Formula & Space group & System & Functional & Remark & Result \\
\hline
OH-terminated amorphous Al$_{2}$O$_{3}$ (7.2 OH nm⁻²) & - & reaction O-H* + Mo(PhEt)2 → O-Mo(PhEt)(PhEt·H)* (Mo(PhEt)2 = bis(ethylbenzene)molybdenum) at a full inhibitor layer of butylphosphonic acid (bound by BuPO3H2 + OH* → PC4H10O3* + H2O; 5.4 per nm²), less one molecule per cell,, 1.11 nm² cell, gas at 10 Pa & transition-state theory on optB88-vdW//r2SCAN+rVV10 & not checked against measurements; crowded by its periodic images; from a constrained structure, not a true saddle; one patch of a glass that a learned potential made; the final products' energy is unknown; the reference layer relaxed to a lower form; the slab has a lower form; with estimated vibrations & log10 of net reaction events per site per second at 150 °C, disregarding competing reactions -92.2; log10 of net reaction events per site per second at 250 °C, disregarding competing reactions -74.9; log10 of net reaction events per site per second at 350 °C, disregarding competing reactions -63.2 \\
aqueous cleavage of the Si-Si bond of Si(OSiH3)(SiH3)(OH)-SiH3 (a cluster model of silicon with oxygen) by HF2⁻ & - & 3 further explicit waters, etchant at 1 mol/L, associative path & ωB97M-V/SMD//B3LYP-D4 & this method missed its lab check & electronic energy ΔE of the product complex referenced to the free reactants -186.3 kJ/mol \\
[1$\bar{1}$00]-tilt (11$\bar{2}$2) symmetric grain boundary in hexagonal close-packed hafnium & - & - & DFT-r2SCAN & not checked against measurements; the boundary is a wide layer & work of separation relative to the crystal's relaxed free surfaces 3.91 J/m^2 \\
pristine NiAl (110) facet & - & Cl atom (bonded to Mo, and to Al of the surface; Cl-Mo 2.46 Å, Cl-surface Al 2.31 Å; one of 2 alike) of intact adsorbed MoOCl4, coverage 1.08 per nm² & PBEsol ΔSCF on r2SCAN+rVV10 geometries & not checked against measurements; may be in another magnetic state; at best metastable, as a reacted form is lower & BE(Cl 2p3/2) + Φ(adsorbate-free surface) − BE(Cl 2p3/2, Cl bonded to Mo in MoOCl$_{4}$ gas) -2.24 eV \\
an isolated pair of neutral He and O atoms & - & lowest electronic state found, spin-unrestricted & scalar-relativistic r2SCAN & - & expectation value of the total spin-squared operator S² at r = 0.6 Å 0.00; expectation value of the total spin-squared operator S² at r = 0.7 Å 0.00; expectation value of the total spin-squared operator S² at r = 0.8 Å 0.00; expectation value of the total spin-squared operator S² at r = 0.9 Å 0.00; expectation value of the total spin-squared operator S² at r = 1 Å 0.00; expectation value of the total spin-squared operator S² at r = 1.1 Å 0.00 \\
F* + HI* → I* + HF* on Rh(111) & - & - & optB88-vdW//rev-vdW-DF2 & the same calculation in rev-vdW-DF2 missed its lab check; no saddle, as the path falls straight to the products; the top lies below the separated reactants or products & forward barrier on the proposed reaction coordinate, measured from the reactants adsorbed apart from each other -0.06 eV \\
amorphous In-Zn-O with In:Zn = 2:1 & - & In atom (neighbours O at 2.07, 2.11, 2.13, 2.21, 2.24 and 2.35 Å; nearest metal Zn at 3.06 Å; 2.6 Å from the defect) at interstitial H (charge +1; as a hydroxyl; nearest metals Zn at 2.3 Å, In at 2.6 Å, In at 2.6 Å, Zn at 2.6 Å and In at 2.9 Å) & DFT-r2SCAN & such values missed their lab check, which had only other elements; a learned potential made the glass & nuclear quadrupole interaction constant C_Q(¹¹⁵In) 211 MHz; EFG asymmetry parameter η 0.63 \\
RuAl & Pm$\bar{3}$m & free-standing (111) slab, 1.12 nm thick,, 13 atomic layers, both faces Al-terminated, with 6.5 N atoms/nm² adsorbed in an ordered layer on the top face, 300 K, current along [10-1], by projection on atomic spheres & DFT-r2SCAN & the adsorbed layer is unstable against desorbing as molecules & ballistic conductance projected onto layer 12 from the top (Ru), normalised to the total 19.5 %; ballistic conductance projected onto layer 13 from the top (Al), normalised to the total 1.7 % \\
amorphous SiO$_{2}$ with a surface OH density of 4.1 nm⁻² & - & Cl atom (bonded to Mo; one of 4 alike) of intact adsorbed MoOCl4, coverage 0.69 per nm² & r2SCAN ΔSCF on r2SCAN+rVV10 geometries & not checked against measurements; one small patch, and a learned potential made the glass; the surface is metastable, as it has a lower form & Cl 2p3/2 BE shift (reference: Cl attached to Mo in MoOCl$_{4}$ vapor) -1.01 eV; initial-state term of ΔE$_{B}$(Cl 2p3/2) relative to Cl attached to Mo in MoOCl$_{4}$ gas -0.35 eV; screening term in ΔE$_{B}$(Cl 2p3/2) relative to Mo-bound Cl in MoOCl$_{4}$(g) -0.66 eV \\
amorphous indium gallium zinc oxide with an atomic ratio of In:Ga:Zn = 3:1:1 & - & O atom (bonded to 4 In; 2.80 Å from the defect) at interstitial H (charge -1; as H on metal; nearest metals In at 1.8 Å, In at 2.2 Å, Ga at 2.6 Å, In at 2.8 Å and In at 3.4 Å) & HSE06 on r2SCAN geometries & such values missed their lab check; a learned potential made the glass; usually not the lowest form at this charge; includes a lasting rearrangement of the glass & C_Q(¹⁷O) -2.89 MHz \\
gas-phase dissociative electron attachment e⁻ + Sn(allyl) → Sn⁻ + allyl & - & - & PBE0-D3(BJ)//ωB97X-D3(BJ) & not checked against measurements & thermochemical threshold at 0 K 0.80 eV \\
amorphous MgSiO$_{3}$ network & - & reaction Mg-O + HF → Mg-F + H-O of one molecule with one Mg-O bond, at one 2.35 Å bond picked as typical, with the attacked Mg bonded to 6 O, and the leaving O to 1 Si and 3 Mg at angles of 79°, 113° and 126° to the bond, before the molecule comes & r2SCAN+rVV10 & a learned potential made the glass & Bader atomic charge Q of the attacked magnesium centre 1.70 e; Bader charge on the leaving O atom -1.65 e \\
La/Ta-substituted TiO$_{2}$ with the α-PbO$_{2}$ crystal structure (1 Ti-site La and 1 Ti-site Ta per 16 f.u.) & - & lowest arrangement found, stress-free, space group P1 & HSE06 on r2SCAN+rVV10 geometries & not checked against measurements; the α-PbO2-type cell is partly reconstructed; the α-PbO2-type cell's phonons weren't tested & calculated bandgap energy 4.25 eV \\
monoclinic HfO$_{2}$ & - & Si substituting for Hf neighboring N substituting for O, charge +3, at a 3-fold site of O, C1 symmetry, atom: the defect's Si, with 4 O and 1 N as neighbours & DFT-r2SCAN & - & ω$_{E}$ (stiffest axis, all other atoms clamped) 604 cm⁻¹; Einstein wavenumber along the intermediate principal axis (all other atoms fixed) 540 cm⁻¹; Einstein wavenumber along the softest principal axis (all other atoms fixed) 483 cm⁻¹ \\
low-density a-InGaZnO$_{4}$ (ρ = 4.75 g/cm³) & - & O atom (neighbours Zn at 1.90 Å (which has 4 O), In at 2.03 Å (4 O), In at 2.05 Å (5 O); 2.44 Å from the defect) at an O vacancy (charge +1; the missing O was bonded to 3 In; nearest metals In at 2.2 Å, In at 2.3 Å, In at 3.0 Å, Zn at 3.2 Å and In at 3.7 Å) & LAK on r2SCAN geometries & not checked against measurements; a learned potential made the glass; this form is never the stable one in HSE06 & isotropic hyperfine interaction constant of the ¹⁷O nucleus -78.9 MHz; principal value of A(¹⁷O) with the smallest magnitude -70.6 MHz; principal ¹⁷O hyperfine coupling constant of intermediate magnitude -71.5 MHz; largest-magnitude ¹⁷O A-tensor principal component -94.7 MHz \\
bare InAs(001)-β2(2×4) & - & reaction AsH3(g) → AsH2* + H* (dissociative adsorption) at the two atoms of one dimer (bare As and bare As), the dimer is a top one, 2.96 nm² cell & r2SCAN+rVV10 & not checked against measurements & adsorption energy of the reactant before it reacts (negative values mean binding) -0.55 eV; reaction energy relative to the separated reactants 0.05 eV \\
In_B–H_ad complex in free-standing monolayer h-BN & - & - & r2SCAN+rVV10 & the conduction band edge is a weakly bound state; such values missed their lab check & donor ionization energy (0/+) 5.71 eV; acceptor level (−/0) below E$_{c}$ 2.76 eV \\
Ir(CH$_{2}$CHCH$_{2}$)* dissociation to Ir(CH$_{2}$CHCH)* + H* on the IrAl(110) surface exposing both Al and Ir & - & - & rev-vdW-DF2 & this method puts whole depositions too far uphill & surface reaction energy ΔE, each adsorbate in its own cell -0.11 eV \\
bare TiSi$_{2}$ (C54) (001) & - & reaction Ru(tmm)(CO)3 → Ru(CO)3* + tmm* (Ru(tmm)(CO)3 = tricarbonyl(trimethylenemethane)ruthenium) at a full inhibitor layer of butanethiol (bound by BuSH → C4H9S* + H*; 5.1 per nm²), less one molecule per cell,, 1.57 nm² cell, gas at 10 Pa & transition-state theory on optB88-vdW//r2SCAN+rVV10 & not checked against measurements; from a constrained structure, not a true saddle; the slab has a lower form; with estimated vibrations & log10 of the rate constant from the adsorbed state in s⁻¹ at 250 °C -25.3 \\
gas-phase reaction RhCp(C4H6) → Rh(C4H6) + Cp & - & C4H6: butadiene & ωB97M(2)//PBE0-D3(BJ) & not checked against measurements; far from the other functionals & bond strength as the dissociation enthalpy at T = 298 K 477.8 kJ/mol \\
F_O substitution in the TiN(001)/amorphous SiO$_{2}$/TiN(001) sandwich containing 1.7 extra O per nm² & - & 2.0 Å from the electrode's outer plane at interface 1, at a site bonded to 2 Si + 1 Ti, 8.6×10¹³ per cm² & DFT-r2SCAN & one site in one model; not checked against measurements & ΔE$_{f}$ at the gate-electrode Fermi level, F$_{2}$ and O$_{2}$ molecules as references 0.76 eV \\
the reaction SiH2CH2CHCH2* → CH2CHCH2* + SiH2* on Co/Si-terminated CoSi(100) & - & - & rev-vdW-DF2 & this method missed its lab check & activation energy from the adsorbed reactant 0.97 eV \\
the reaction Cu(cyclo[CH2CH2CHCHCH2CHCHCH])(hfac)* → Cu(hfac)* + cyclo[CH2CH2CHCHCH2CHCHCH]* on Al-terminated θ-CuAl2(001) & - & hfac: hexafluoroacetylacetonate & rev-vdW-DF2 & the saddle has no imaginary mode on a rigid slab; further bonds break past the saddle & Cu–C distance in the transition state, breaking bond 3.55 angstrom; net QTAIM charge on the adsorbate in the transition state -3.79 e; E$_{ZPE}$(TS) − E$_{ZPE}$(IS) -0.03 eV \\
gaseous AlMe(NCO)⁻ & - & singlet, anion of: (isocyanato)(methyl)aluminium & ωB97X-D3(BJ) & - & charge on the Al atom from Hirshfeld population analysis (HPA) -0.09 e; methyl ligand charge (Hirshfeld) -0.37 e; Hirshfeld charge on the isocyanato ligand -0.54 e \\